First-principles data

- reaction Ir(CH$_2$CHCH$_2$)(CO)$_3$* + O* → Ir(CH$_2$CHCH$_2$)(CO)$_2$* + CO$_2$* on the Ir(111) surface: harmonic transition-state theory on r2SCAN+rVV10//rev-vdW-DF2 (remark: the same calculation in rev-vdW-DF2 missed its lab check on barriers; a lower path, on which other bonds change too, may exist; only an estimate, as no saddle converged; further bonds break past the saddle) log10 of the reverse reaction rate per site in s⁻¹ at unit coverages and 300 °C 1.2
- reaction HF* + O* → OH* + F* on Mo(111): harmonic transition-state theory on RPBE//rev-vdW-DF2 (remark: a lower minimum than the products' lies just after the saddle) log10 of the reverse reaction rate per site in s⁻¹ at unit coverages and 300 °C 1.5
- reaction CHCHC* → C$_2$H$_2$* + C* on Si-terminated C54-TiSi$_2$(111): harmonic transition-state theory on r2SCAN+rVV10//rev-vdW-DF2 (remark: the same calculation in rev-vdW-DF2 missed its lab check on barriers; the surface itself rearranges; the saddle has no imaginary mode on a rigid slab) log10 of the reverse reaction rate per site in s⁻¹ at unit coverages and 300 °C 2.1
- Ti(N(CH$_3$)$_2$)3 → Ti(N(CH$_3$)$_2$)2 + N(CH$_3$)$_2$ (all species adsorbed, Al$_3$Ti(110), Al termination): harmonic transition-state theory on r2SCAN+rVV10//rev-vdW-DF2 (remark: the same calculation in rev-vdW-DF2 missed its lab check on barriers; may include the slab's own magnetism; the program warned about an electronic state) log10 of the reverse reaction rate per site in s⁻¹ at unit coverages and 300 °C 0.8
- H transfer from adsorbed N$_2$H$_4$ to adsorbed acac, giving Hacac* + NH$_2$NH*, on Rh(111), Hacac: acetylacetone (enol), acac: acetylacetonate: harmonic transition-state theory on RPBE//rev-vdW-DF2 log10 of the reverse reaction rate per site in s⁻¹ at unit coverages and 300 °C 8.8
- SiI$_3$CH$_3$(ads) → SiI$_2$CH$_3$(ads) + I(ads) on Si-terminated NbSi$_2$(10-12): harmonic transition-state theory on rev-vdW-DF2 (remark: this method missed its lab check on barriers) log10 of the reverse reaction rate per site in s⁻¹ at unit coverages and 300 °C -2.4, log10 γ at 300 °C, γ = reaction probability per gas-surface collision -0.4
- reaction Ru(PhEt)(chd)* + O* → Ru(cyclo[CH2CHCHCHCHCH])(PhEt)* + OH* on Ru(10-15), PhEt: ethylbenzene, chd: 1,3-cyclohexadiene: harmonic transition-state theory on optB88-vdW//rev-vdW-DF2 (remark: the same calculation in rev-vdW-DF2 missed its lab check on barriers; the barrier may be far too high, as the path may not begin at the reactant's lowest pose) log10 of the reverse reaction rate per site in s⁻¹ at unit coverages and 300 °C -0.3
- surface decomposition of SiHBr* to SiBr* + H* on the Si termination of tetragonal-phase MoSi$_2$(112): harmonic transition-state theory on optB88-vdW//rev-vdW-DF2 (remark: the same calculation in rev-vdW-DF2 missed its lab check on barriers; the surface itself rearranges; the barrier may be too low, as DFT didn't follow the whole path) log10 of the reverse reaction rate per site in s⁻¹ at unit coverages and 300 °C 6.7
- SiH$_3$SiHSiH$_3$* → SiH$_3$SiH* + SiH$_3$* on Si-terminated TaSi$_2$(10-12): harmonic transition-state theory on r2SCAN+rVV10//rev-vdW-DF2 (remark: the same calculation in rev-vdW-DF2 missed its lab check on barriers; the saddle has no imaginary mode on a rigid slab; the saddle is mainly another motion than the bond's breaking; further bonds break past the saddle) log10 of the reverse reaction rate per site in s⁻¹ at unit coverages and 300 °C 2.8
- the reaction Mo(NH3)Cl5* → MoCl5* + NH3* on Mo/N-terminated β-Mo2N(001): harmonic transition-state theory on rev-vdW-DF2 (remark: this method missed its lab check on barriers; the program warned about an electronic state; only an estimate, as no saddle converged) log10 of the reverse reaction rate per site in s⁻¹ at unit coverages and 300 °C -8.0
- the reaction C2H2* → CHC* + H* on Al-terminated θ-CuAl2(001) precovered with 13.7 O per nm², 1.46 nm² cell: harmonic transition-state theory on r2SCAN+rVV10//rev-vdW-DF2 (remark: the same calculation in rev-vdW-DF2 missed its lab check on clean surfaces' barriers; the surface itself rearranges; the layer rearranges into a lower form than its reference; the layer has a lower arrangement that the search missed; counts from the reactant's rearranged layer; may include a further rebuilding of the surface) log10 of the reverse reaction rate per site in s⁻¹ at unit coverages and 300 °C -4.5
- hfac* + H$_2$O* → Hhfac* + OH* on Cu(111), Hhfac: hexafluoroacetylacetone (enol), hfac: hexafluoroacetylacetonate: harmonic transition-state theory on RPBE//rev-vdW-DF2 log10 of the reverse reaction rate per site in s⁻¹ at unit coverages and 300 °C 3.4
- the reaction CH3C(CH2)CH2* → CH3C(CH)CH2* + H* on Al-terminated Al3Ta(110): harmonic transition-state theory on optB88-vdW//rev-vdW-DF2 (remark: the same calculation in rev-vdW-DF2 missed its lab check on barriers; a lower minimum than the products' lies just after the saddle) log10 of the reverse reaction rate per site in s⁻¹ at unit coverages and 300 °C 11.0
- surface decomposition of SiI$_3$OH* to SiI$_2$OH* + I* on the Si termination of tetragonal-phase WSi$_2$(112): harmonic transition-state theory on RPBE//rev-vdW-DF2 log10 of the reverse reaction rate per site in s⁻¹ at unit coverages and 300 °C -0.6, log10 γ at 300 °C, γ = reaction probability per gas-surface collision -8.2
- the reaction Al(N(CH3)2)2* + TiCpCl3* → Al(N(CH3)2)2Cl* + TiCpCl2* on Al-terminated γ-TiAl(110): harmonic transition-state theory on RPBE//rev-vdW-DF2 (remark: may include the slab's own magnetism; close to its periodic image, so may depend on the cell's size) log10 of the reverse reaction rate per site in s⁻¹ at unit coverages and 300 °C 3.5
- reaction Ni(EtCp)2* → Ni(cyclo[C(CHCH3)CHCHCHCH])(EtCp)* + H* on Al/Ni-terminated NiAl(110): harmonic transition-state theory on RPBE//rev-vdW-DF2 log10 of the reverse reaction rate per site in s⁻¹ at unit coverages and 300 °C 12.5, log10 γ at 300 °C, γ = reaction probability per gas-surface collision -17.9